Calculated properties

rev-vdW-DF2 run on MoBr4 adsorbed on Si-terminated tetragonal MoSi2(112) finished: shortest Mo–Si bond length between adsorbate and surface = 2.45 Å, shortest bond from adsorbate Mo to surface Mo = 3.13 Å, shortest Br–Si bond length between adsorbate and surface = 2.42 Å, largest Mo-Br bond length inside the adsorbate = 2.73 Å